hybrid DFT (HSE06) gives SrTa₂Nb₂O₁₁ (Cm) an average distance from the Nb site to its 4 nearest neighbors of 1.836 Å.